[rev-vdW-DF2] hexagonal Ge2Sb2Te5 (No. 164): computed energy gap = 0.2 eV; vs measured: optical gap 0.5 eV (hexagonal)
[GGA-PBE] tetragonal Co2Ta (No. 139), at a pressure of 9 GPa: mean density of states in a window of roughly ±0.2 eV centred on EF = 1.406 states/eV per atom, mean magnitude of the group velocity on the Fermi surface = 1.780 10⁵ m/s, spin polarization near EF = -69.86 %, maximum local spin moment = 0.962 μ_B
[GGA-PBE] orthorhombic NiPdGe2 (No. 31), +1% [010] uniaxial strain: mean density of states in a window of roughly ±0.2 eV centred on EF = 0.286 states/eV per atom
[SCAN] CrNbCN (R3m): mean magnitude of the group velocity on the Fermi surface = 5.751 10⁵ m/s, maximum local spin moment = 2.461 μ_B
[rev-vdW-DF2] hexagonal NbFeSe4 (No. 187), +2.4% equibiaxial strain in (0001): mean density of states in a window of roughly ±0.2 eV centred on EF = 0.759 states/eV per atom, spin polarization near EF = -19.93 %, maximum local spin moment = 1.710 μ_B, energy relative to the unstrained structure = 11.51 meV/atom, mean in-plane normal stress in the tension-positive convention = 3.726 GPa
[B3LYP] trigonal In2NP (No. 156) (remark: doubtful: the k-mesh, or the interpolation on it, may be too coarse): computed lowest direct band-gap energy E_dir = 0.457 eV
[GLLB-SC] triclinic SiPCl (No. 1) (remark: doubtful): electron band mass = 1.00 m₀
[GGA-PBE] monoclinic Si6C5 (No. 12) (remark: doubtful: it includes the strain energy of another functional's geometry): formation energy = 0.6 eV/atom
[DFT-LDA] Mo4Se5Te3 (Pm), -1.5% biaxial strain in the (001) plane: computed lowest direct band-gap energy E_dir = 0.779 eV
[MACE-MPA-0 (machine-learned potential)] monoclinic Al2In2P3Sb (No. 6): V/N = 25 Å³/atom
[GFN1-xTB (tight binding)] tetragonal CGeSi14 (No. 115): V/N = 20 Å³/atom
[GGA-PBEsol] Hf4Co7Ge6 (Im-3m), -1.2% biaxial strain in the (110) plane: calculated density = 11.34 g/cm3, average distance from each atom to its closest neighbor = 2.458 Å, minimum first-shell coordination distance d_min of Co = 2.372 Å, maximum first-shell bond length around cobalt = 2.453 Å, strain component in the direction normal to (110) = 0.787 %
[B3LYP] monoclinic ordered Si0.5Ge0.5 (No. 11), -1.2% equibiaxial strain in (001): computed energy gap = 1.6 eV; vs measured: Si0.5Ge0.5 (alloy, amorphous): optical gap 1.45 eV (film, hydrogenated a-Si,Ge:H, about 50 at.% Ge, glow discharge, Tauc plot)
[PET-MAD-S 1.6 (machine-learned potential)] monoclinic Nb3Hf2CN4 (No. 8): formation energy = -1.4 eV/atom
[HSE] hexagonal Mn2Ba2Sb2O (No. 194): magnetic moment = 1.4 μB per atom
[GGA-PBE] SnHg2Zn2S5 (Imm2) (remark: doubtful): direction-averaged hole mass mh (harmonic mean) = 1.751 m₀
[MACE-MPA-0 (machine-learned potential)] orthorhombic ZnCa3F8 (No. 65), -1.2% equibiaxial strain in (100): V/N = 15 Å³/atom
[SevenNet-l3i5 (machine-learned potential)] cubic ordered Sn0.5Si0.5O2 (No. 216): V/N = 23 Å³/atom
[GGA-PBE] orthorhombic GaYTe2H2 (No. 25): V/N = 21 Å³/atom
[GGA-PBEsol] GeS, two-dimensional structure, uniaxial strain of +1.6% in the sheet plane, transverse to the shortest primitive vector: electron band mass = 0.18 m₀
[GGA-PBEsol] cubic La2O3 (Ia-3), +0.8% biaxial strain in the (111) plane: wavenumber of the lowest-lying optical phonon at the Brillouin zone centre (negative if imaginary) = 76.23 cm-1, average ε∞ = 4.332, long-wavelength index of refraction (isotropic average) = 2.081, optical anisotropy Δn (ne − no) = 0.005; vs measured: unstrained La2O3 (P-3m1): electronic permittivity 4 (from refractive index squared), refractive index 2.03 (at 589 nm)
[GGA-PBEsol] CrOBr, two-dimensional structure, in-plane εxx = εyy = +1.5%: E_vac − E_VBM = 5.3 eV
[SevenNet-0 (machine-learned potential)] tetragonal FeInLi2O4 (No. 119), +1.2% shear deformation between [100] and [001]: energy relative to the unstrained structure = 0.306 meV/atom, τ_shear = 0.785 GPa
[PBE+D3(BJ)] hexagonal AlB3N4 (No. 187), at a pressure of 8 GPa: a = 2.685 Å, c = 11.33 Å, calculated density = 2.708 g/cm3, average distance from each atom to its closest neighbor = 1.550 Å, minimum first-shell coordination distance d_min of N = 1.550 Å, maximum first-shell bond length around nitrogen = 1.550 Å